1. Zn2SeTe (Cm), Br substituting for Te (site 2 of 3), 1 in 9: BLYP (remark: doubtful: it includes the strain energy of another functional's geometry) substitution energy 0.4 eV
2. GaSrBa2 (P4/mmm, #123), point defect K_Ba, 1 out of 16: HSE06 (remark: doubtful: it includes the strain energy of another functional's geometry) substitution energy 0.8 eV
3. Cr2Ti (Fd-3m, #227), point defect Sb_Cr, 1 out of 16: LDA (remark: doubtful: it includes the strain energy of another functional's geometry) substitution energy 0.4 eV
4. Bi6CaSr (P4/mmm, #123), point defect La_Sr, 1 out of 4: PET-OMAD-S (machine-learned potential) substitution energy 0.1 eV
5. Mg2AuGa2 (C2/m), Ag substituting for Mg (9-fold site), 1 in 12: SOGGA11 (remark: doubtful: it includes the strain energy of another functional's geometry) substitution energy 0.9 eV
6. WTi2C2 (R3m, #160), point defect Hf_Ti (3-fold site), 1 out of 14: PBEsol substitution energy 0.2 eV
7. InGa3Al4N8 (P3m1), Ge substituting for Al (site 4 of 4), 1 in 12: HSE06 (remark: doubtful: it includes the strain energy of another functional's geometry) substitution energy 4.0 eV
8. VInO4-V, point defect Re_In, 1 out of 4: PBEsol substitution energy 1.3 eV
9. ScBa2P2 (C2/c, #15), point defect C_P, 1 out of 12: r2SCAN substitution energy 3.2 eV
10. CdGeP2 chalcopyrite, point defect Fe_Ge, 1 out of 8: r2SCAN substitution energy 1.3 eV
11. Ga2InP3 (P3m1, #156), point defect Si_Ga (site 3 of 4), 1 out of 12: PBEsol substitution energy 1.3 eV
12. ScO (P63/mmc), N substituting for O, 1 in 18: PBEsol substitution energy 1.8 eV
13. Ga5Ti3 (Pmmm, #47), point defect Ta_Ti (next to 8 Ga and 4 Ti), 1 out of 12: PBEsol substitution energy 0.6 eV
14. 1T-ZrTe2 (P-3m1, #164), point defect Sc_Zr, 1 out of 9: rev-vdW-DF2 substitution energy -0.3 eV
15. CsRbTe3 (Cc), Sb substituting for Te (5-fold site), 1 in 18: BLYP (remark: doubtful: it includes the strain energy of another functional's geometry) substitution energy 0.3 eV
16. tetragonal SiS2, point defect Ge_Si, 1 out of 16: rev-vdW-DF2 (remark: doubtful: it includes the strain energy of another functional's geometry) substitution energy 1.0 eV